With r2SCAN, we obtain for monoclinic K2ThO3 (No. 12) a 2p orbital population per O atom (occupied states) of 4.9 and a mean energy of the filled oxygen 2p states measured from the valence band edge of -1.04 eV.

With r2SCAN+U shifted to the HSE06 gap, we obtain for monoclinic Sr2Co(BO3)2 (No. 12) a refractive index at 589 nm at 14° to the c axis of 1.74, a refractive index for 589 nm light polarised at an angle of 5° to the b-axis of 1.80 and a refractive index for 589 nm light polarised at an angle of 15° to the a-axis of 1.82.

With r2SCAN, we obtain for hexagonal Rb3Ga2F9 (No. 194) a principal EFG component Vzz at the Ga site of 2.43 ×10²¹ V/m², a Ga-site field-gradient asymmetry parameter of 0.00, an absolute value of eQV_zz/h at the gallium nucleus of 10.1 MHz and a highest NQR transition frequency for Ga of 5.03 MHz.

With r2SCAN, we obtain for Ba4Pt3Ge (Pmm2) a Re(ε) at 633 nm of 5.8 and an imaginary permittivity ε″ at 633 nm of 11.

Calculations on hexagonal Zr6MnAu2 (No. 189) with r2SCAN yield a μ_0M_s of 0.020 T and a spin polarization ratio at the Fermi level of 5 %.

With r2SCAN, we obtain for monoclinic Ca2AlTiO6 (No. 14) a net magnetic moment μ of 0.10 μB/atom.

With r2SCAN+rVV10 shifted to the HSE06 gap, we obtain for orthorhombic KNaTe (No. 62) a refractive index in the long-wavelength limit of 2.06, an ε_inf of 4.26, a refractive index at 589 nm of 2.20, a long-wavelength birefringence of 0.019, a double refraction for 589 nm light of 0.028 and a νd of 9.9.

With HSE06, we obtain for monoclinic Cu6Zn3Sn3Se4S8 (No. 8) a calculated bandgap energy of 0.93 eV.